Computed values

Q: What does HSE06 at r2SCAN's lattice give for the (Te_{As} + C_{As}) complex in AlAs (charge 0, Cs symmetry, local vibrational mode: the 2nd highest of 13 found about its light atoms) (remark: further local modes may be missing)?
A: The vibrational wavenumber in the harmonic approximation using a cell with 64 sites and a single k point is 625 1/cm.

Task: estimate the CCSD(T)//ωB97X-D3(BJ) result for the gas-phase reaction MoOCl4 + Si(OH)3(Si(OH)3) → MoO(Si(OH)3)Cl3 + SiCl(OH)3 (second reactant: a molecular model of an oxygen vacancy, which is an Si-Si bond; surface modeled: silica) (remark: not checked against measurements; a species has a lower, rearranged form).
Answer: ΔH_rxn at 298 K -99.1 kJ mol⁻¹

Task: estimate the r2SCAN meta-GGA result for GaSb (F-43m) at a substitutional Si doping level of 5.5×10²⁰ cm⁻³ (Sb-site dopant fraction x = 3.12%) (regular array of uncharged dopant atoms, r2SCAN+rVV10-optimized cell of the undoped host, spin-orbit effects omitted) (remark: not checked against measurements).
Answer: E_V − E_F 0.250 eV and ε_c − ε_F 0.756 eV

Q: What does PBEsol on HSE06 geometries give for an N vacancy (charge -1; 1.2 Å into the amorphous Si3N4 from the interface at the metal face (0001) of Al0.25Ga0.75N; nearest its centre are Si at 1.1 Å, Ga at 1.8 Å and Si at 1.9 Å) in a stack of Si3N4 on the polar faces of Al0.25Ga0.75N (remark: atoms' shifts narrowly missed their lab check; one small model of the interface)?
A: The initial-state shift in the 2p binding energy of one silicon atom caused by the defect centered 1.1 Å away is -0.78 eV, the initial-state shift in the 2p binding energy of one gallium atom caused by the defect centered 1.8 Å away is -0.13 eV, the initial-state shift in the 2p binding energy of one silicon atom caused by the defect centered 1.9 Å away is -0.76 eV, the initial-state shift in the 1s binding energy of one nitrogen atom caused by the defect centered 2.5 Å away is 0.23 eV, the initial-state shift in the 1s binding energy of one nitrogen atom caused by the defect centered 2.6 Å away is -0.03 eV and the defect-induced N 1s XPS binding energy shift in the initial-state approximation for the one atom of the lower-valued of 2 types located 2.9 Å from the center of the defect is -0.32 eV.

Q: What does r2SCAN meta-GGA give for an O atom (bonded to 2 Ga and 2 Zn; 2.97 Å from the defect) at an O vacancy holding one H (charge +1; as H on metal; the missing O was bonded to 2 Ga and 1 Zn; nearest metals Ga at 1.8 Å, Zn at 2.0 Å, Ga at 2.8 Å, Zn at 3.3 Å and Ga at 3.5 Å) in a-In–Ga–Zn–O with cation ratio In:Ga:Zn = 1:3:2 (remark: such values missed their lab check; a learned potential made the glass; includes a lasting rearrangement of the glass)?
A: The oxygen-17 quadrupolar coupling C_Q is -2.19 MHz and the quadrupolar asymmetry parameter η_Q is 0.80.

Task: estimate the PBEsol ΔSCF on r2SCAN+rVV10 geometries result for a Cl atom (in AlCl2; bonded to Al, and to Cu of the surface) of the adsorbed product of the step AlCl3 → AlCl2* + Cl* on bare (111)-oriented copper surface (areal coverage of 1.14 per square nanometer) (remark: not checked against measurements; the product may have lower forms).
Answer: ΔBE(Cl 2p3/2) vs. Cl bonded to Al in AlCl3(g) (adsorbate-free surface work function Φ added) -2.99 eV

Q: What does r2SCAN meta-GGA give for an O atom (bonded to 1 In, 1 Ga and 2 Zn; 2.45 Å from the defect) at interstitial H (charge +1; as a hydroxyl; nearest metals In at 2.6 Å, In at 2.6 Å, In at 2.6 Å, Zn at 2.7 Å and Zn at 3.0 Å) in non-crystalline InGaZnO4 formed by cooling at 3 kelvin per picosecond (remark: such values missed their lab check; a learned potential made the glass)?
A: The oxygen-17 quadrupolar coupling C_Q is 4.45 MHz and the quadrupolar asymmetry parameter η_Q is 0.35.

Q: What does r2SCAN meta-GGA give for the Li_{Ga} defect in GaAs (charge -2, Td symmetry, local vibrational mode: the only one, 3-fold degenerate)?
A: The harmonic wavenumber is 450 1/cm, the vibrational wavenumber in the harmonic approximation using a cell with 64 sites and a single k point is 451 1/cm and the harmonic frequency with ⁶Li replacing ⁷Li at the defect's Li site is 484 1/cm.

Q: What does harmonic transition-state theory on optB88-vdW//rev-vdW-DF2 give for the reaction N2H4* → 2 NH2* on Mo(110) precovered with 1.1 PhMe per nm² (surface cell area 1.75 nm²) (remark: the same calculation in rev-vdW-DF2 missed its lab check on clean surfaces' barriers; any barrier to entering the layer is left out)?
A: The log₁₀ of the reaction probability per gas-surface collision at 300 °C, without blocking by the layer is 0.0.

Q: What does DD-PBE0 on HSE06 geometries give for the Bi_{Si} defect in Si2N2O (space group Cmc2_1, No. 36) (charge 0, spin 1/2, about C1 symmetry, nucleus: O with 1 Si at 1.63 Å and 1 Bi at 2.10 Å, with the most spin) (remark: the sign means little, as η is near 1)?
A: The e²qQ/h for ¹⁷O is 4.48 MHz.

Task: estimate the rev-vdW-DF2 result for Rh(100) with adsorbed cyclo-C(CH2CH3)CH2CH2CHCH.
Answer: net Bader charge of the adsorbate -0.06 e, ΔΦ (after minus before adsorption) at one adsorbate per 1.16 nm² -1.02 eV and highest adsorbate normal-mode frequency (harmonic approximation) 3027 1/cm

Q: What does r2SCAN meta-GGA give for migration of the Cl interstitial in Ti2AlN (space group P6_3/mmc, No. 194) (transition state (highest barrier) for 3D diffusion, Cl surrounded by 3 Ti and 3 Al, host N off its lattice positions)?
A: The ħω of Cl (softer of two modes perpendicular to the path, fixed host) is 58 meV and the higher Cl vibrational frequency ħω normal to the jump path in a rigid host lattice is 58 meV.

Task: estimate the r2SCAN meta-GGA result for the Sc_{W} defect in W2C (space group P-31m, No. 162) (chemical potentials bounded by the elemental phases or spontaneous vacancy formation, competing compounds not considered) (remark: not checked against measurements).
Answer: solution energy of Sc under W-rich conditions, relative to bulk Sc -1.69 eV and solution energy of Sc under C-rich conditions, relative to bulk Sc -1.73 eV

Q: What does r2SCAN+rVV10//rev-vdW-DF2 give for the surface reaction SiF3CH3_ads → SiF2CH3_ads + F_ads on CoSi2(110), Co/Si termination (remark: the same calculation in rev-vdW-DF2 missed its lab check)?
A: The E_TS − E_IS, with the adsorbed reactant as initial state is 0.99 eV and the E_TS − E(gas-phase reactant) is 0.61 eV.

Q: What does r2SCAN+rVV10 give for the band of the antisymmetric C-H stretch of CH3 bonded to C (8 modes per cell) at the reacting site after the step O-SiMe3* + [AlMe2(OiPr)]2 → O-Al2Me3(OiPr)2* + SiMe4 (earlier: SiMe3(NMe2) binds at O-H and loses NMe2 as HNMe2) on α-cristobalite SiO2(101) with 4.9 single silanols per nm² (1.6 nm² cell) (remark: such values missed their lab check in r2SCAN+rVV10; the product may have lower forms)?
A: The lowest harmonic frequency in the band is 3089 1/cm and the highest harmonic frequency in the band is 3120 1/cm.

Q: What does PBEsol on r2SCAN geometries give for the Ga_{i} defect in NbSi2 (space group P6_222, No. 180) (remark: not checked against measurements; it pushes an atom of Si off its site)?
A: The dissolution energy of Ga, referenced to bulk Ga is 3.58 eV.